DFT results

AlZnSbTe (space group R3m, rhombohedral), ε_[11̄00] = +1%, uniaxial; PBEsol; cell volume per atom 28.7 Å3/atom
palladium lead chloride (PdPbCl₆) (space group R3̄m, rhombohedral); PBEsol; cell volume per atom 28.3 Å3/atom